Simulation summary

compound	space group	system	theory	remark	result	lab value
Ga3NPSb	P3m1	-	mBEEF	-	density of electronic states g(E) within roughly 0.2 eV on either side of the Fermi level 0.144 states/eV per atom	-
ScPt$_7$	Fm$\bar{3}$m	-	TM	-	density of electronic states g(E) within roughly 0.2 eV on either side of the Fermi level 1.055 states/eV per atom	-
InZrCu4	F-43m	-	WC	-	density of electronic states g(E) within roughly 0.2 eV on either side of the Fermi level 0.643 states/eV per atom	-
Hf$_2$Mo	Cmcm	on the lattice of Ta2Mo	PBEsol	-	density of electronic states g(E) within roughly 0.2 eV on either side of the Fermi level 1.208 states/eV per atom	-
ordered Zr$_{0.5}$Ti$_{0.5}$Zn$_2$	Pmmm	-	r2SCAN	-	density of electronic states g(E) within roughly 0.2 eV on either side of the Fermi level 0.771 states/eV per atom; Drude plasma energy ħω_p averaged over directions 3.969 eV; directionally averaged resistivity–mean free path product 11.90 10⁻¹⁶ Ω m²	-
Pt3S2Se2Te2	P3m1	-	HSE06+D3(BJ)	doubtful: it relaxed to a cell whose proportions differ from the given one's by over 8%	density of electronic states g(E) within roughly 0.2 eV on either side of the Fermi level 0.318 states/eV per atom	-
Ti$_2$CuGe	P4/mmm	+0.5% biaxial strain in the (001) plane	HSEsol	-	density of electronic states g(E) within roughly 0.2 eV on either side of the Fermi level 0.680 states/eV per atom; average Fermi velocity 3.397 10⁵ m/s; E$_{strain}$ 0.431 meV/atom; avg. in-plane stress (+ = tension) 0.882 GPa	-
Mo$_5$Ru	P4/mmm	-	OFR2	-	density of electronic states g(E) within roughly 0.2 eV on either side of the Fermi level 1.034 states/eV per atom	-
ZrRhNiCu	Pmmm	+3% uniaxial strain along [001]	rSCAN	-	density of electronic states g(E) within roughly 0.2 eV on either side of the Fermi level 0.217 states/eV per atom; average Fermi velocity 3.759 10⁵ m/s	-
Ti3Al	Pm-3m	on the lattice of Ti3In	revTPSS	-	density of electronic states g(E) within roughly 0.2 eV on either side of the Fermi level 1.080 states/eV per atom	-
Rh$_2$Ni$_3$	Immm	-1.5% biaxial strain in the (100) plane	r2SCAN+rVV10	-	density of electronic states g(E) within roughly 0.2 eV on either side of the Fermi level 0.977 states/eV per atom; near-E$_F$ spin polarization -62.72 %; maximum local spin moment 0.952 μ_B	-
AuInAg$_2$	P4/mmm	-	r2SCAN	-	density of electronic states g(E) within roughly 0.2 eV on either side of the Fermi level 0.258 states/eV per atom; Drude plasma energy ħω_p averaged over directions 7.866 eV; Drude plasma frequency for light polarized in the basal plane 8.279 eV; Drude ħω_p (c-axis component) 6.967 eV; directionally averaged resistivity–mean free path product 10.54 10⁻¹⁶ Ω m²; basal-plane ρλ 9.591 10⁻¹⁶ Ω m²	-
Ba2IrBiO6	P-1	-	PBEsol	-	density of electronic states g(E) within roughly 0.2 eV on either side of the Fermi level 0.459 states/eV per atom; near-E$_F$ spin polarization -71.88 %; maximum local spin moment 0.913 μ_B	-
TiWGe	I4mm	-	vdW-DF2	-	density of electronic states g(E) within roughly 0.2 eV on either side of the Fermi level 0.459 states/eV per atom; average Fermi velocity 2.962 10⁵ m/s	-
W$_2$TiSiC$_4$	P3m1	-1% biaxial strain in the (0001) plane	BEEF-vdW	-	density of electronic states g(E) within roughly 0.2 eV on either side of the Fermi level 0.479 states/eV per atom; E$_{strain}$ 2.366 meV/atom; avg. in-plane stress (+ = tension) -3.093 GPa	-
Sc3Pb2	R-3m	-	LDA	-	density of electronic states g(E) within roughly 0.2 eV on either side of the Fermi level 1.268 states/eV per atom	-
titanium(III) nitride (TiN)	-	-	r2SCAN	-	density of electronic states g(E) within roughly 0.2 eV on either side of the Fermi level 0.408 states/eV per atom; average Fermi velocity 7.259 10⁵ m/s; Drude plasma energy ħω_p averaged over directions 7.861 eV; directionally averaged resistivity–mean free path product 6.006 10⁻¹⁶ Ω m²	plasma energy 7 eV
Ti$_3$Zn$_2$Sn	P4/mmm	-	HSE06	-	density of electronic states g(E) within roughly 0.2 eV on either side of the Fermi level 0.626 states/eV per atom	-
Li$_2$PdSb	F$\bar{4}$3m	-	r2SCAN	-	density of electronic states g(E) within roughly 0.2 eV on either side of the Fermi level 0.307 states/eV per atom; average Fermi velocity 8.216 10⁵ m/s	-
Ru$_2$CuAl$_3$	P3m1	on the lattice of Ag2CuAl3	r2SCAN	-	density of electronic states g(E) within roughly 0.2 eV on either side of the Fermi level 0.615 states/eV per atom; Drude plasma energy ħω_p averaged over directions 3.196 eV; Drude plasma frequency for light polarized in the basal plane 3.819 eV; Drude ħω_p (c-axis component) 1.218 eV; directionally averaged resistivity–mean free path product 17.39 10⁻¹⁶ Ω m²; basal-plane ρλ 12.46 10⁻¹⁶ Ω m²	-
Zr$_6$PdIn	Pm$\bar{3}$	-	HSE06	-	density of electronic states g(E) within roughly 0.2 eV on either side of the Fermi level 0.903 states/eV per atom; Hill shear modulus 43.23 GPa; E$_{Hill}$ 114.1 GPa; elastic stiffness constant C$_{11}$ 193.6 GPa; elastic stiffness constant C$_{12}$ 61.87 GPa; elastic stiffness constant C$_{44}$ 32.41 GPa	-
Cu$_2$Ni$_3$Sn$_2$	R$\bar{3}$m	-	HISS+SOC	-	density of electronic states g(E) within roughly 0.2 eV on either side of the Fermi level 0.324 states/eV per atom	-
Ru$_2$C	Pnnm	-	PBEsol+SOC	-	density of electronic states g(E) within roughly 0.2 eV on either side of the Fermi level 1.032 states/eV per atom	-
Ti$_4$BN$_3$	Pm$\bar{3}$m	on the lattice of Hf4BN3	r2SCAN	-	density of electronic states g(E) within roughly 0.2 eV on either side of the Fermi level 0.444 states/eV per atom	-